formula, symmetry, case, method, remark, result
GaNi2Al, Fm-3m, -, HSE06, doubtful: it includes the strain energy of another functional's geometry, E_f -0.59 eV/atom
NbHf4S8Te2, P3m1, -, r2SCAN+rVV10, -, elastic stiffness constant C33 38.49 GPa; elastic stiffness constant C44 10.62 GPa; Poisson's ratio ν_H in the Hill approximation 0.220
SnGeSeTe, R3m, "+3% uniaxial strain along [0001], other dimensions held", LDA, -, "strain energy 3.762 meV/atom; σ (uniaxial, tension positive) 1.473 GPa"
CuAcTeO6, P312, -, mBEEF, -, atomic volume 13.9 A^3/atom